Crystal & Space group & Case & Theory & Result \\
\hline
ordered Ru$_{2}$Si$_{0.5}$Ge$_{0.5}$ & Pmn2$_{1}$, #31 & - & DFT (LDA) & DOS within ~0.4 eV of E$_{F}$ 0.851 states/eV per atom \\
MnFeCo3Ni3 & Cccm & -2% biaxial strain in the (001) plane & DFT-HSE06 & DOS within ~0.4 eV of E$_{F}$ 0.235 states/eV per atom; spin polarization near E$_{F}$ -20.12 %; maximum site-projected spin moment 3.801 μB \\
VPt$_{3}$S$_{8}$ & C2/m, #12 & - & rVV10 & DOS within ~0.4 eV of E$_{F}$ 0.353 states/eV per atom; spin polarization near E$_{F}$ 64.19 %; maximum site-projected spin moment 1.182 μB \\
Pd$_{9}$AgBi$_{2}$ & P4/mmm, #123 & under 8 GPa & vdW-DF-C09 & DOS within ~0.4 eV of E$_{F}$ 0.620 states/eV per atom \\
Ti2V4MoWC4 & Cm & - & BEEF-vdW & DOS within ~0.4 eV of E$_{F}$ 0.601 states/eV per atom \\
HfMo$_{3}$Ti$_{2}$N$_{6}$ & P3m1, #156 & - & DFT-PBEsol & DOS within ~0.4 eV of E$_{F}$ 0.410 states/eV per atom \\
Ti2Co3NiAl10 & Amm2 & +1.6% uniaxial strain along [010] & AM05 & DOS within ~0.4 eV of E$_{F}$ 0.482 states/eV per atom \\
MnCo$_{2}$Pd$_{9}$ & P4/mmm, #123 & - & HSE03 & DOS within ~0.4 eV of E$_{F}$ 0.528 states/eV per atom; spin polarization near E$_{F}$ -49.95 %; maximum site-projected spin moment 4.442 μB \\
Rb2LiNiF6 & Fm-3m & no spin & AM05 & DOS within ~0.4 eV of E$_{F}$ 0.514 states/eV per atom \\
TaNb$_{2}$Ni$_{2}$Al$_{7}$ & Cm, #8 & under 4 GPa & AM05 & DOS within ~0.4 eV of E$_{F}$ 0.598 states/eV per atom \\
Pd3NiAu2 & P4/mmm & spins alternating (110) planes & DFT-r2SCAN & DOS within ~0.4 eV of E$_{F}$ 0.764 states/eV per atom; maximum site-projected spin moment 1.010 μB \\
VW$_{3}$O$_{8}$ & Immm, #71 & - & SCAN+rVV10 & DOS within ~0.4 eV of E$_{F}$ 0.301 states/eV per atom; spin polarization near E$_{F}$ -23.67 %; maximum site-projected spin moment 1.817 μB \\